DFT results

Bi4Th3 (#220) was studied in HSE, where its computed min. direct gap equals 0.55 eV.

Within HSE, PdCl3 (C2) is found to have a computed min. direct gap of 1.31 eV.

Within r²SCAN, VCaSi2O6 (#15) is found to have a computed min. direct gap of 2.02 eV.

AcCuCl4 (I41/a) was studied in HSE, where its computed min. direct gap equals 4.58 eV.